DFT results

ωB97M-V//ωB97X-D3(BJ) gives gaseous Mo(CO)5⁻ (anion of: pentacarbonylmolybdenum) a ground-state spin multiplicity of 2.
ωB97M-V//ωB97X-D3(BJ) predicts that gaseous MoCp(NH2)2⁺ (cation of: diamido(cyclopentadienyl)molybdenum) (remark: a ground state's spin is unsure) has a ground-state spin multiplicity of 3.
ωB97M-V//ωB97X-D3(BJ) predicts that gaseous MoCl2(CO)2 (name: dicarbonyldichloromolybdenum) has a ground-state spin multiplicity of 3.
ωB97M-V//ωB97X-D3(BJ) gives gaseous W(NtBu)(NMe2)⁺ (cation of: (tert-butylimido)(dimethylamido)tungsten) (remark: a ground state's spin is unsure; spin-contaminated) a ground-state spin multiplicity of 1.
ωB97M-V//ωB97X-D3(BJ) predicts that gaseous ZrCp2Me⁻ (anion of: bis(cyclopentadienyl)(methyl)zirconium) (remark: a ground state's spin is unsure) has a ground-state spin multiplicity of 1.
ωB97M-V//ωB97X-D3(BJ) gives gaseous Zr(MeCp)2Me⁺ (cation of: methylbis(methylcyclopentadienyl)zirconium) a ground-state spin multiplicity of 1.
ωB97M-V//ωB97X-D3(BJ) predicts that gaseous Si(nPr)(OMe) (name: methoxo(propyl)silicon) has a ground-state spin multiplicity of 1.
ωB97M-V//ωB97X-D3(BJ) predicts that gaseous TaFCl2⁻ (anion of: dichlorofluorotantalum) has a ground-state spin multiplicity of 2.